Calculated properties

1. (101) face of α-cristobalite SiO2, hydroxylated with 4.9 single silanols per nm², then loaded with 2.5 HCl per nm², one impact of a neutral 25 eV Ar atom, incident along the normal, aimed at a point 0.1 Å from the highest Si atom, on a line that passes 1.16 Å from H 0.5 Å above the top and 0.81 Å from O 0.1 Å below the top, slab at 0 K, depths below the host's highest atom, negative above it: r²SCAN molecular dynamics (remark: one trajectory, not a mean) distance from the projectile to its nearest atom (at 1.2 fs) 3.59 Å, distance from the projectile to its nearest atom (at 7.1 fs) 2.98 Å, distance from the projectile to its nearest atom (at 13 fs) 2.40 Å, distance from the projectile to its nearest atom (at 19 fs) 1.93 Å, distance from the projectile to its nearest atom (at 26.3 fs) 1.73 Å, distance from the projectile to its nearest atom (at 27.6 fs) 1.73 Å
2. fluorinated (-111) facet of m-HfO2 carrying 18.3 F per nm², one impact of a neutral 25 eV Ne atom, 0° off-normal, 0 K slab, initial line of flight 1.14 Å from F (1.0 Å above z = 0) and 1.30 Å from Hf (0.5 Å below), depth z positive into the slab from the outermost host atom: r²SCAN molecular dynamics (remark: one trajectory, not a mean) distance from the projectile to its nearest atom (at 0.8 fs) 2.79 Å, distance from the projectile to its nearest atom (at 5 fs) 2.21 Å, distance from the projectile to its nearest atom (at 9.3 fs) 1.71 Å, distance from the projectile to its nearest atom (at 13.9 fs) 1.48 Å, distance from the projectile to its nearest atom (at 19.1 fs) 1.87 Å, distance from the projectile to its nearest atom (at 24.7 fs) 1.67 Å
3. rearranged form of bare β-Si3N4(0001), one impact of a neutral 25 eV Cl atom, incident along the normal, on a line that passes 1.78 Å from N 0.8 Å below the top and 0.46 Å from Si 1.9 Å below the top, slab at 0 K, depths below the host's highest atom, negative above it: r²SCAN molecular dynamics (remark: one trajectory, not a mean) distance from the projectile to its nearest atom (at 0.8 fs) 3.39 Å, distance from the projectile to its nearest atom (at 6.1 fs) 2.87 Å, distance from the projectile to its nearest atom (at 11.4 fs) 2.41 Å, distance from the projectile to its nearest atom (at 16.8 fs) 2.06 Å, distance from the projectile to its nearest atom (at 22.8 fs) 1.56 Å, distance from the projectile to its nearest atom (at 25 fs) 1.48 Å
4. slab of Si0.5Ge0.5(100)-(2×1) with one Cl at each end of every surface dimer, one impact of a neutral 15 eV Ar atom, θ_in = 0°, aimed 0.1 Å from the topmost atom, here Cl, along a line 0.10 Å from Cl 2.0 Å above the top and 0.75 Å from Ge in the top level, surface at 0 K, depth below the host's top atom, negative if above: r²SCAN molecular dynamics (remark: one trajectory, not a mean) distance from the projectile to its nearest atom (at 81 fs) 3.81 Å
5. bare Si(100)-p(2×2) surface with asymmetric dimers, one impact of a neutral 35 eV Ar atom, perpendicular incidence, impact site 0.1 Å from the centre of the largest hollow among the top atoms, path missing Si (1.4 Å below the top) by 2.00 Å and Si (2.7 Å below the top) by 0.10 Å, slab temperature 0 K, depth origin at the host's highest atom, increasing downward: r²SCAN molecular dynamics (remark: one trajectory, not a mean) distance from the projectile to its nearest atom (at 31.1 fs) 1.48 Å, distance from the projectile to its nearest atom (at 38.8 fs) 1.97 Å, distance from the projectile to its nearest atom (at 201.2 fs) 2.50 Å, distance from the projectile to its nearest atom (at 369.2 fs) 3.01 Å, distance from the projectile to its nearest atom (at 528.2 fs) 3.06 Å, distance from the projectile to its nearest atom (at 651.2 fs) 4.16 Å
6. clean TiN(100) surface, one impact of a neutral 5 eV O atom, along the surface normal, projectile path 1.08 Å from N at the top and 1.12 Å from Ti 0.2 Å down from the top, 0 K slab, depths from the highest atom of the host, negative above it: r²SCAN molecular dynamics (remark: one trajectory, not a mean) distance from the projectile to its nearest atom (at 44.6 fs) 1.65 Å, distance from the projectile to its nearest atom (at 54.7 fs) 1.73 Å, distance from the projectile to its nearest atom (at 81 fs) 1.65 Å, distance from the projectile to its nearest atom (at 175.3 fs) 1.77 Å, distance from the projectile to its nearest atom (at 263.5 fs) 1.54 Å, distance from the projectile to its nearest atom (at 306 fs) 1.61 Å
7. bare Ru(0001), one impact of a neutral 15 eV Ar atom, incident along the normal, on a line that passes 0.77 Å from Ru at the top and 1.30 Å from Ru 2.0 Å below the top, slab at 0 K, depths below the host's highest atom, negative above it: r²SCAN molecular dynamics (remark: one trajectory, not a mean) distance from the projectile to its nearest atom (at 1.3 fs) 4.11 Å, distance from the projectile to its nearest atom (at 8.9 fs) 3.48 Å, distance from the projectile to its nearest atom (at 16.6 fs) 2.85 Å, distance from the projectile to its nearest atom (at 24.3 fs) 2.23 Å, distance from the projectile to its nearest atom (at 35.2 fs) 1.66 Å, distance from the projectile to its nearest atom (at 52.2 fs) 2.20 Å
8. Mo(110), with half a layer of O in threefold hollows (2×1), one impact of a neutral 25 eV Xe atom, incident along the normal, on a line that passes 0.97 Å from Mo 0.1 Å below the top and 1.70 Å from Mo at the top, slab at 0 K, depths below the host's highest atom, negative above it: r²SCAN molecular dynamics (remark: one trajectory, not a mean) distance from the projectile to its nearest atom (at 61.2 fs) 2.10 Å, distance from the projectile to its nearest atom (at 103.1 fs) 2.58 Å, distance from the projectile to its nearest atom (at 187.1 fs) 3.08 Å, distance from the projectile to its nearest atom (at 268.1 fs) 3.41 Å, distance from the projectile to its nearest atom (at 340.1 fs) 3.59 Å, distance from the projectile to its nearest atom (at 412.1 fs) 4.87 Å